Within HSE06 hybrid DFT, ordered Ge$_{0.5}$Si$_{0.5}$ [P2$_1$, #4] is found to have a computed smallest direct band-gap energy E$_g$,dir of 1.12 eV and a bandgap calculated with spin–orbit coupling (SOC) of 0.94 eV. In the lab, Ge0.5Si0.5 (alloy, amorphous) shows an optical gap of 1.45 eV (film, hydrogenated a-Si,Ge:H, about 50 at.% Ge, glow discharge, Tauc plot).

Ti$_3$GeN [Cmcm, #63] was studied in r2SCAN meta-GGA, where its equilibrium crystal shape (ECS) elongation equals 1.23, its equilibrium crystal shape (ECS) flatness equals 1.02, its dominant facet family's share of the equilibrium crystal shape (ECS) area equals 54 %, its area-averaged γ of the equilibrium crystal shape (ECS) equals 1.98 J/m^2, its E$_{form}$ (5 nm NP) equals -1.046 eV per atom and its particle sphericity from the Wulff construction equals 0.90.

Within r2SCAN meta-GGA, NiP2 [Pnnm] is found to have an incompressibility of 153 GPa.

The (100) surface of NbO [Pm-3m] (sites: 1) was studied in RPA, on RPBE's structures, where its ΔE_H* (RPA) equals -0.60 eV.

Within r2SCAN+rVV10, the (010) surface of K2BeTiO4 [Pca21] is found to have a surface energy γ of 0.6 J/m^2.

Within r2SCANh, Ag8Mg15AuGa7TiS32 [P1] is found to have a ΔH$_f$ of -1.1 eV per atom.

Within r2SCAN meta-GGA, C15 TiFe2 [Fd-3m] is found to have a crystal density of 6.67 g/cc, an energy above the convex hull of competing phases of -70 meV/atom, an E$_{coh}$ of 4.89 eV per atom and a DOS at E$_F$ of 0.70 per eV per atom.

SrNi4O8 [R-3m] was studied in r2SCAN+U+rVV10, where its mean atomic volume equals 13 Å3/atom.